{"formula": "ordered In0.2Ga0.8P", "sg": "#160", "case": "lattice parameters set to InGa4As5 values", "xc": "mTASK", "calculated Eg^dir [eV]": 1.686}
{"formula": "Ca3WO6", "sg": "P21/c", "case": "+1.2% biaxial strain in the (100) plane", "xc": "r²SCAN", "calculated Eg^dir [eV]": 3.846}
{"formula": "Be2Zn3S4Te", "sg": "#160", "xc": "AM05", "calculated Eg^dir [eV]": 1.431}
{"formula": "B2NP", "sg": "#115", "case": "under 4 GPa", "xc": "HSE", "calculated Eg^dir [eV]": 1.273}
{"formula": "ordered MgSe0.25Te0.75", "sg": "#65", "xc": "HSE", "calculated Eg^dir [eV]": 1.064}
{"formula": "Li2AgAsS4", "sg": "#121", "xc": "DD-r²SCANH", "calculated Eg^dir [eV]": 3.309}
{"formula": "Sc2YAl2N5", "sg": "#160", "xc": "HSE", "calculated Eg^dir [eV]": 2.175}
{"formula": "Hf2NbIrO8", "sg": "#35", "xc": "HSEsol", "calculated Eg^dir [eV]": 2.068}
{"formula": "KGaPH", "sg": "P3m1", "xc": "r²SCAN", "calculated Eg^dir [eV]": 2.328}
{"formula": "Mg2V2O7", "sg": "#2", "xc": "DD-r²SCANH", "calculated Eg^dir [eV]": 5.518}
{"formula": "Mg2CdZn3Te6", "sg": "#156", "xc": "DD-r²SCANH", "calculated Eg^dir [eV]": 2.473}
{"formula": "BaPbF6", "sg": "#166", "xc": "HSE", "calculated Eg^dir [eV]": 5.306}